formula  case  functional  remark  result
Cl in place of one N atom 0.8 Å below the N-terminated ε-TaN(10-11) surface  Cl relaxes off the site  r²SCAN+rVV10 on rescaled rev-vdW-DF2 geometries  the same calculation in rev-vdW-DF2 missed its lab check on pure metals; metastable, as the impurity lies lower away from the site  substitution energy (Cl taken from gaseous HCl minus ½ H2, N returned to gaseous NH3 minus 3/2 H2) -0.14 eV; segregation energy (from the like site 4.8 Å deep, negative if this site is favored) -6.02 eV
Ga substituting for one Si atom in the outermost atomic layer of Si-terminated NiSi₂(111)  -  BEEF-vdW on rescaled rev-vdW-DF2 geometries  the same calculation in rev-vdW-DF2 missed its lab check on pure metals  substitution energy (Ga taken from gaseous GaH3 minus 3/2 H2, Si returned to solid Si) -1.71 eV; segregation energy (from the like site 4.6 Å deep, negative if this site is favored) -0.15 eV